Simulation summary

When ZrWSn$_{2}$Se$_{4}$S$_{4}$ (P-1) is calculated with r²SCAN, the density of states within about 0.4 eV of the Fermi level is 0.395 states/eV per atom and the highest zone-centre vibration of the computed cell is 334.2 cm⁻¹. We ran GAM on GeSiC (Cm) and found that its calculated band gap is 0.00 eV. We ran PET-OMat-S (machine-learned potential) on LaAgAlSi2 (I4mm) and found that its lowest optical phonon at the zone centre (negative if imaginary) is 77.59 cm⁻¹. We ran r²SCAN on Tl$_{4}$SbBi$_{3}$ (P-43m) and found that its density is 8.082 g/cm³, its mean distance to the nearest neighbour is 2.946 Å, its lattice constant a is 6.853 Å and its mean distance from the Tl site to its 4 nearest neighbours is 2.968 Å. When GeSi$_{2}$ (P-3m1) (biaxially strained by -0.5% in the (0001) plane) is calculated with r²SCAN, the volume is 20.7 Å³ per atom. When CO$_{2}$ (Cc) is calculated with HSE06+BSE, the binding energy of the lowest direct exciton is 1.648 eV, the energy of the lowest bright exciton is 8.031 eV and the refractive index at 589 nm with excitons is 1.792. In experiments on CO2 (solid, Pa-3), the refractive index is 1.41 (at 589 nm). When PtCu$_{5}$ (P-62m) is calculated with LDA+SOC, the density of states within about 0.2 eV of the Fermi level is 0.367 states/eV per atom. We ran DFT-LDA on Y$_{2}$TaNbO$_{8}$ (P2) (remark: doubtful: it includes the strain energy of another functional's geometry) and found that its energy of mixing from YTaO4 and YNbO4 in the P2/c structure is -0.035 meV/atom. We ran PBEsol+D3 on In$_{4}$Bi (P-3m1) (+1.6% uniaxial deformation along [1-100]) and found that its calculated band gap is 0.00 eV. We ran HSE on Ca$_{2}$Ag$_{2}$Al (Immm) and found that its bulk modulus is 47 GPa. We ran SevenNet-0 (machine-learned potential) on BaTiAs$_{2}$O$_{8}$ (P-3) and found that its elastic constant C44 is 24.97 GPa, its Poisson's ratio (Hill average) is 0.239, its longitudinal speed of sound in a polycrystal is 4.215 km/s, its transverse speed of sound in a polycrystal is 2.469 km/s and its elastic Debye temperature is 329.2 K. When Co$_{3}$PtN (Pm-3m) (biaxially strained by +1% in the (001) plane) is calculated with r²SCAN (remark: without LO-TO splitting), the highest zone-center phonon frequency is 637 cm⁻¹.